With PBEsol, we obtain for Nb2W3Mo6(110) surface (space group C2/m) (8.8 Å film) a surface energy σ of 3.29 J m-2.
Calculations on a neutral O interstitial in Mg2BrI3 (space group Pm) (24-atom cell, from the pure elements) with r2SCAN+D4 (remark: doubtful: it includes the strain energy of another functional's geometry) yield a formation energy of -0.69 eV.
With HSE06, we obtain for CaMnRuGe2(100) surface (space group I-4m2) (4.0 Å film) a magnetic moment of 0.79 μB per atom.
Calculations on a Ge-on-As substitution (site 3 of 6) in GaAl3B2As6 (space group P3m1) (1 in 24) with DSH yield a calculated width of the largest electronic gap close to EF of 0.528 eV and a calculated ε(lowest unoccupied) − ε(highest occupied) of 0.000 eV.
With r2SCAN, we obtain for a Zn-on-Al substitution (12-fold site) in ScMn4Al8 (space group C2/m) (1 in 16) a N(E) within ~0.4 eV of EF of 0.604 states/eV per atom.
Calculations on a neutral Fe vacancy in Fe2AlSi (space group Pm-3m) (32-atom cell) with PBEsol yield a N(E) within ~0.4 eV of EF of 0.783 states/eV per atom, a spin polarization near the Fermi level of -24.50 %, a total spin magnetic moment of the cell of 3.503 μB and a maximum local spin moment of 1.088 μB.
Calculations on Ba2AuCu(010) surface (space group Amm2) (6.8 Å film) with r2SCAN yield a surface energy σ of 0.60 J m-2.
Calculations on Ti3Fe3As2P (space group P-6) with r2SCAN yield a formation enthalpy of -0.69 eV per atom.
Calculations on Y3MnAl3Ge2 (space group P-62m) with SevenNet-0 (machine-learned potential) yield an incompressibility of 77 GPa.
With LDA, we obtain for an In-on-Sn substitution in Cu2HgSnSe2Te2 (space group C2) (16.7% In) a N(E) within ~0.4 eV of EF of 0.282 states/eV per atom.
With HSE06, we obtain for SrAu3(10-10) surface (space group R-3m) (12.1 Å film) (remark: doubtful: it includes the strain energy of another functional's geometry) a surface energy σ of 0.74 J m-2.
Calculations on a neutral native F interstitial in Hg3S2F2 (space group I2_13) (28-atom cell, from the pure elements) with r2SCAN yield a formation energy of -0.21 eV.
With r2SCAN, we obtain for a neutral Ni-on-Cu antisite defect in Ni7Cu2 (space group P-62m) (27-atom cell, Cu-rich) a formation energy of -0.13 eV.
With optB86b-vdW, we obtain for a neutral Mg vacancy in MgY2O4 (space group Imma) (28-atom cell) a total spin magnetic moment of the cell of 2 μB and a maximum local spin moment of 0.377 μB.
Calculations on hexagonal Ni3In(0001) surface (6.2 Å film) with optB88-vdW yield a WF of 4.69 eV.
With PBEsol, we obtain for BaCa2Br6(11-20) surface (space group P-31m) (7.4 Å film) a VBM depth below vacuum of 6.84 eV.